DFT results

transition-state theory on RPBE//r2SCAN+rVV10 gives the reaction O-H* + O-Al(NMe2)2* → (O)2Al(NMe2)* + HNMe2 (later ligand exchange; following O-H* + Al(NMe2)3 → O-Al(NMe2)2* + HNMe2; the grafted Al is bonded to one O and one OH of the surface) on hydroxylated α-Al2O3(0001), with 15.3 bridging OH per nm² (1.37 nm² cell) (remark: r2SCAN+rVV10 missed its lab check on barriers; the products lie above the transition state) a log10 of the rate constant of crossing the barrier in s⁻¹ (from the start of the path, 100 °C) of 8.3, a log10 of the rate constant of crossing the barrier in s⁻¹ (from the start of the path, 200 °C) of 9.2, a log10 of the rate constant of crossing the barrier in s⁻¹ (from the start of the path, 300 °C) of 9.8 and a log10 of the rate constant of crossing the barrier in s⁻¹ (from the start of the path, 400 °C) of 10.2.
transition-state theory on RPBE//r2SCAN+rVV10 predicts that the etch step (*O)2GeF2 + HF(g) + H2O(g) → (*O)GeF3 + *OH + H2O(g) (HF breaking the Ge-O back bond, with H2O as the proton's relay; once the site has reacted with 1 HF; Ge in place of the reacting Si atom) on hydroxylated α-cristobalite SiO₂(101) (4.9 OH/nm², single silanols) (1.63 nm² cell) (remark: r2SCAN+rVV10 missed its lab check on barriers; the saddle may be that of another motion; this method's largest rise lies between other states) has a log10 of the rate constant of crossing the barrier in s⁻¹ (from the adsorbed state, 25 °C) of -4.6, a log10 of the rate constant of crossing the barrier in s⁻¹ (from the adsorbed state, 250 °C) of 2.9 and a log10 of the rate constant of crossing the barrier in s⁻¹ (from the adsorbed state, 600 °C) of 6.9.
transition-state theory on rev-vdW-DF2//r2SCAN+rVV10 gives the reaction BCl2* + H* → BCl* + HCl(g) (elimination from an adsorbed fragment; the group's Cl leaves with the other site's H, and its B atom bonds to that site) at neighbouring atoms of two dimers in one row (Ge-BCl2 and Ge-H) on otherwise hydrogen-terminated Ge(001) 2x1 surface (2.56 nm² cell) (remark: not checked against measurements; a higher saddle may lie on the way) a log10 of the rate constant of crossing the barrier in s⁻¹ (300 °C) of -6.5, a log10 of the rate constant of crossing the barrier in s⁻¹ (400 °C) of -3.5 and a log10 of the rate constant of crossing the barrier in s⁻¹ (500 °C) of -1.3.
transition-state theory on rev-vdW-DF2//r2SCAN+rVV10 predicts that the reaction H2O → OH* + H* (dissociative adsorption) on Si(100) p(2×2) with buckled dimers and no adsorbates (1.18 nm² cell) (remark: r2SCAN+rVV10 missed its lab check on barriers; the path was followed in a higher electronic state) has a log10 of the rate constant of crossing the barrier in s⁻¹ (from the adsorbed state, 100 °C) of 10.6, a log10 of the rate constant of crossing the barrier in s⁻¹ (from the adsorbed state, 200 °C) of 11.0, a log10 of the rate constant of crossing the barrier in s⁻¹ (from the adsorbed state, 300 °C) of 11.2 and a log10 of the rate constant of crossing the barrier in s⁻¹ (from the adsorbed state, 400 °C) of 11.3.
transition-state theory on RPBE//r2SCAN+rVV10 gives the reaction CH3* → CH2* + H* (decomposition of an adsorbed fragment; the group's H moves to a surface Al atom that is two bonds from its site, and its C atom bonds to a surface As atom that is bonded to its site) at two bonded surface atoms (Al-CH3 and As-H) on AlAs(110) slab, otherwise clean (1.36 nm² cell) (remark: r2SCAN+rVV10 missed its lab check on barriers) a log10 of the rate constant of crossing the barrier in s⁻¹ (400 °C) of -9.0, a log10 of the rate constant of crossing the barrier in s⁻¹ (550 °C) of -5.0 and a log10 of the rate constant of crossing the barrier in s⁻¹ (700 °C) of -2.3.
transition-state theory on HSE06-D3(BJ)//r2SCAN+rVV10 with a ωB97M-V cluster correction gives the etch step (*N)2(*NH)SiCl + HF(g) → (*N)2SiClF···*NH2 (HF adding across the Si-N back bond (to *NH)) on β-Si3N4(0001) with 6.0 NH2 and 6.0 NH per nm² (1.50 nm² cell) (remark: r2SCAN+rVV10 missed its lab check on barriers; a higher saddle may lie on the way) a log10 of the rate constant of crossing the barrier in s⁻¹ (from the adsorbed state, 25 °C) of -17.2, a log10 of the rate constant of crossing the barrier in s⁻¹ (from the adsorbed state, 250 °C) of -4.5 and a log10 of the rate constant of crossing the barrier in s⁻¹ (from the adsorbed state, 600 °C) of 2.3.
transition-state theory on rev-vdW-DF2//r2SCAN+rVV10 predicts that the etch step (*Ge)(*Si)GeF2 + HF(g) + H2O(g) → (*Ge)GeF3 + *SiH + H2O(g) (HF breaking the Ge-Si back bond, with H2O as the proton's relay; once the site has reacted with 1 HF) on Si0.5Ge0.5(100)-(2×1), with one H on each dimer atom (at the Ge that starts bonded to F at 1.75, F at 1.77, Si at 2.39 and Ge at 2.43 Å, whose 2.39 Å bond breaks, 1.22 nm² cell) (remark: r2SCAN+rVV10 missed its lab check on barriers; a lower path may exist; one random arrangement of the alloy) has a log10 of the rate constant of crossing the barrier in s⁻¹ (from the adsorbed state, 25 °C) of -17.1, a log10 of the rate constant of crossing the barrier in s⁻¹ (from the adsorbed state, 250 °C) of -5.0 and a log10 of the rate constant of crossing the barrier in s⁻¹ (from the adsorbed state, 600 °C) of 1.5.
transition-state theory on HSE06-D3(BJ)//r2SCAN+rVV10 predicts that the reaction AsH2C(CH3)3(g) → AsHC(CH3)3* + H* (dissociative adsorption; AsHC(CH3)3 goes to the Ga atom and H to the As atom) at the two atoms of one dimer (bare Ga and bare As) on clean GaAs(001)-c(4×4)α (the dimer is the middle one of its block, 1.28 nm² cell) (remark: r2SCAN+rVV10 missed its lab check on barriers) has a log10 of the rate constant of crossing the barrier in s⁻¹ (from the adsorbed state, 400 °C) of 3.4, a log10 of the rate constant of crossing the barrier in s⁻¹ (from the adsorbed state, 550 °C) of 5.1 and a log10 of the rate constant of crossing the barrier in s⁻¹ (from the adsorbed state, 700 °C) of 6.3.
transition-state theory on r2SCAN+rVV10 predicts that the reaction H* + H* → H2(g) (recombinative desorption) at two neighbouring top atoms (In-H and In-H) on InN(0001) with adsorbed H (H on three top atoms in four, 1.30 nm² cell) (remark: this method missed its lab check on barriers) has a log10 of the rate constant of crossing the barrier in s⁻¹ (400 °C) of 4.1, a log10 of the rate constant of crossing the barrier in s⁻¹ (550 °C) of 5.7 and a log10 of the rate constant of crossing the barrier in s⁻¹ (700 °C) of 6.9.
transition-state theory on rev-vdW-DF2//r2SCAN+rVV10 predicts that the reaction O-H* + InCp → O-In* + CpH (first ligand exchange) on amorphous InGaZnO₄ with a surface OH density of 6.9 nm⁻² (1.16 nm² cell) (remark: r2SCAN+rVV10 missed its lab check on barriers; a higher saddle may lie on the way; one patch of a glass that a learned potential made) has a log10 of the rate constant of crossing the barrier in s⁻¹ (from the adsorbed state, 400 °C) of 9.9.
transition-state theory on rev-vdW-DF2//r2SCAN+rVV10 predicts that the reaction NMe2* + H* → HNMe2 (ligand's removal by adsorbed hydrogen; following HNMe2 → NMe2* + H*) on bare W(110) (1.13 nm² cell) (remark: not checked against measurements; the products lie above the transition state) has a log10 of the rate constant of crossing the barrier in s⁻¹ (100 °C) of -7.2, a log10 of the rate constant of crossing the barrier in s⁻¹ (200 °C) of -2.7, a log10 of the rate constant of crossing the barrier in s⁻¹ (300 °C) of 0.2 and a log10 of the rate constant of crossing the barrier in s⁻¹ (400 °C) of 2.2.
transition-state theory on ωB97M-V//r2SCAN+rVV10 gives the ligand transfer F* + Si(CH3)4 → CH3* + SiF(CH3)3, which hands CH3 to a top Hf atom (originally bonded to 6 F) on amorphous HfOF₂ (1.39 nm² cell) (remark: r2SCAN+rVV10 missed its lab check on barriers; a higher saddle may lie on the way; one site of one small amorphous model; the barrier may be largely the molecule's release from another site) a log10 of the rate constant of crossing the barrier in s⁻¹ (from the adsorbed state, 150 °C) of -12.2, a log10 of the rate constant of crossing the barrier in s⁻¹ (from the adsorbed state, 250 °C) of -7.6 and a log10 of the rate constant of crossing the barrier in s⁻¹ (from the adsorbed state, 350 °C) of -4.5.
transition-state theory on rev-vdW-DF2//r2SCAN+rVV10 predicts that the reaction B(C2H5)3(g) → B(C2H5)2* + C2H5* (dissociative adsorption; B(C2H5)2 goes to the Ga adatom and C2H5 to the Ga rest atom) at an adatom and the nearest rest atom (bare Ga and bare Ga) on clean GaN(0001)-(2×2) surface with Ga adatoms (1.05 nm² cell) (remark: r2SCAN+rVV10 missed its lab check on barriers) has a log10 of the rate constant of crossing the barrier in s⁻¹ (from the adsorbed state, 700 °C) of 9.7, a log10 of the rate constant of crossing the barrier in s⁻¹ (from the adsorbed state, 900 °C) of 10.3 and a log10 of the rate constant of crossing the barrier in s⁻¹ (from the adsorbed state, 1100 °C) of 10.7.
transition-state theory on r2SCAN+rVV10 predicts that the reaction ZnEt2 → ZnEt* + Et* (dissociative adsorption) on clean InP(110) (1.47 nm² cell) (remark: this method missed its lab check on barriers) has a log10 of the rate constant of crossing the barrier in s⁻¹ (from the adsorbed state, 100 °C) of 8.1, a log10 of the rate constant of crossing the barrier in s⁻¹ (from the adsorbed state, 200 °C) of 9.0, a log10 of the rate constant of crossing the barrier in s⁻¹ (from the adsorbed state, 300 °C) of 9.5 and a log10 of the rate constant of crossing the barrier in s⁻¹ (from the adsorbed state, 400 °C) of 9.9.
transition-state theory on HSE06-D3(BJ)//r2SCAN+rVV10 gives the ligand transfer F* + Si(CH3)4 → CH3* + SiF(CH3)3, which hands CH3 to a top Zr atom (originally bonded to 6 F) on amorphous ZrF₄ (1.39 nm² cell) (remark: r2SCAN+rVV10 missed its lab check on barriers; one site of one small amorphous model) a log10 of the rate constant of crossing the barrier in s⁻¹ (from the adsorbed state, 150 °C) of -8.7, a log10 of the rate constant of crossing the barrier in s⁻¹ (from the adsorbed state, 250 °C) of -4.8 and a log10 of the rate constant of crossing the barrier in s⁻¹ (from the adsorbed state, 350 °C) of -2.2.
transition-state theory on RPBE//r2SCAN+rVV10 predicts that the reaction NMe2* → NMe* + CH3* (ligand's decomposition on a metal; following HNMe2 → NMe2* + H) on bare Cu(111) (0.88 nm² cell) (remark: not checked against measurements) has a log10 of the rate constant of crossing the barrier in s⁻¹ (100 °C) of -10.4, a log10 of the rate constant of crossing the barrier in s⁻¹ (200 °C) of -5.4, a log10 of the rate constant of crossing the barrier in s⁻¹ (300 °C) of -2.1 and a log10 of the rate constant of crossing the barrier in s⁻¹ (400 °C) of 0.2.
transition-state theory on RPBE//r2SCAN+rVV10 predicts that the etch step (*NH)(*O)SiF2 + H2O(g) → (*NH)SiF2(OH) + *OH (H2O breaking the Si-O back bond; once the site has reacted with 1 HF) on amorphous Si₂N₂O surface with 1.7 NH₂/nm², 3.4 OH/nm² and 3.4 NH/nm² (at the Si that starts bonded to F at 1.58, F at 1.60, O at 1.62 and N at 1.68 Å, whose 1.62 Å bond breaks, 1.18 nm² cell) (remark: r2SCAN+rVV10 missed its lab check on barriers; a higher saddle may lie on the way; its edge-sharing tetrahedra may be unusually reactive; one patch of a glass that a learned potential made; one site of one small amorphous model; the surface is metastable, as it has a lower form) has a log10 of the rate constant of crossing the barrier in s⁻¹ (from the adsorbed state, 25 °C) of -19.7 and a log10 of the rate constant of crossing the barrier in s⁻¹ (from the adsorbed state, 250 °C) of -6.1.